1. ordered Ta0.5Nb0.5Ru (P4/mmm): LDA (remark: doubtful) Fermi velocity averaged over the Fermi surface 3.685 10⁵ m/s
2. In1 Ni1 Th1 (P-62m): PBEsol density of states within about 0.2 eV of the Fermi energy 0.558 states/eV per atom
3. Ba1 Hg1 (110) surface (Pm-3m), t_film = 17.3 Å: LDA density of states within about 0.2 eV of the Fermi energy 0.810 states/eV per atom
4. Lu1 O3 Y1 (11-20) surface (P6_3/mmc), t_film = 5.5 Å: PBEsol conduction band minimum below the vacuum level 1.88 eV
5. lanthanum monoxide (LaO) (Fm-3m), (110) face, t_film = 5.4 Å: PBE calculated bandgap 0.00 eV; vs experimental value: bulk LaO (NaCl type, Fm-3m): band gap = 0 eV (metallic, no gap)
6. magnesium metasilicate (MgSiO3) (C2/m), (100) face, t_film = 5.2 Å: PBE average nearest-neighbour interatomic distance 1.780 Å, film thickness (nucleus to nucleus) 3.944 Å, minimum interatomic distance 1.639 Å
7. 3C-silicon carbide, phosphorus on the carbon site, on 1 of 16 sublattice sites: rVV10 (remark: doubtful) total spin magnetic moment of the cell 0.327 μ_B, highest spin moment of any atom 0.003 μ_B
8. Mo1 Nb1 Re1 S6 (Cm), 2D slab, 1-layer-thick film: PBE (remark: doubtful: it includes the strain energy of another functional's geometry) E_form -0.92 eV per atom